Calculated properties

Task: estimate the transition-state theory on r2SCAN+rVV10 (no better than guessing on published processes) result for the initial uptake of dicobalt hexacarbonyl tert-butylacetylene with no inhibitor on clean Co(0001) compared with amorphous SiO$_{2}$ with an OH density of 4.1 nm⁻² (P$_{prec}$ = 10 Pa) (remark: this method missed its lab check on sticking probabilities; first steps on ideal surfaces, not a film's selectivity; one patch of a glass that a learned potential made; the slab has a lower form; this approach missed its lab check on selectivity; uptake on Co(0001) may be too high; uptake on SiO2 is rough).
Answer: orders of magnitude by which uptake on Co(0001) is faster than on SiO$_{2}$ at 250 °C 11.8 and orders of magnitude by which uptake on Co(0001) is faster than on SiO$_{2}$ at 350 °C 10.6